Simulation summary

r2SCAN+rVV10//rev-vdW-DF2 predicts that the reaction CHC* → CH* + C* on Ru(0001) precovered with 3.9 N per nm² (1.02 nm² cell) (remark: the same calculation in rev-vdW-DF2 missed its lab check on clean surfaces' barriers; the layer rearranges into a higher form than its reference, and a lower one may exist; the search may have missed a lower arrangement of the layer) has an activation energy (E_a) relative to the adsorbed reactant state of 1.25 eV, a reverse activation energy relative to the separately adsorbed products of 0.92 eV and a TS energy shift, covered minus clean surface, gas-referenced of 1.05 eV.
RPBE//rev-vdW-DF2 gives MoO2(ads) → MoO(ads) + O(ads) on the Mo(110) surface (remark: the saddle has no imaginary mode on a rigid slab; an earlier saddle may be higher) an activation energy (E_a) relative to the adsorbed reactant state of 0.07 eV.
r2SCAN+rVV10//rev-vdW-DF2 predicts that NH3* → NH2* + H* on Ir(111) already carrying 13.6 × 10¹⁴ F adatoms/cm² (surface cell area 1.03 nm²) (remark: the same calculation in rev-vdW-DF2 missed its lab check on clean surfaces' barriers) has an activation energy (E_a) relative to the adsorbed reactant state of 2.42 eV, a reverse activation energy relative to the separately adsorbed products of 0.96 eV and a TS energy shift, covered minus clean surface, gas-referenced of -0.93 eV.
rev-vdW-DF2 predicts that the reaction C2H5* → C2H4* + H* on Al-terminated θ-CuAl2(001) precovered with 4.1 C2H5 per nm² (surface cell area 1.46 nm²) (remark: this method missed its lab check on clean surfaces' barriers; the surface itself rearranges) has an activation energy (E_a) relative to the adsorbed reactant state of 1.35 eV, a reverse activation energy relative to the separately adsorbed products of 1.16 eV and a TS energy shift, covered minus clean surface, gas-referenced of 0.15 eV.
r2SCAN+rVV10//rev-vdW-DF2 predicts that the reaction CH3C* → CH3* + C* on Rh(211) (remark: the same calculation in rev-vdW-DF2 missed its lab check; the slab's lower magnetic state isn't used) has an activation energy (E_a) relative to the adsorbed reactant state of 1.22 eV.